Computed values

According to DD-r²SCANH, Mg3(BO3)F3 in P63/m has a calculated band gap of 10.58 eV.
At the HSE06 level, Zn4Se3S in R3m shows a calculated band gap of 2.48 eV.
At the DD-RSH-CAM with spin-orbit coupling level, AsSe2 in C2 shows a calculated band gap of 2.16 eV.
According to HSE06, NaI3O8 in P-4 has a calculated band gap of 4.65 eV.
At the HSE06 level, SrNb6O16 in Cm shows a calculated band gap of 3.77 eV.
At the HSE06 level, Gd2B4O9 in P-1 shows a calculated band gap of 7.21 eV.
According to HSE06+D3, PdTeBr2 in P-1 has a calculated band gap of 1.61 eV.
According to PBE0, BaMgO2 in P3121 has a calculated band gap of 5.47 eV.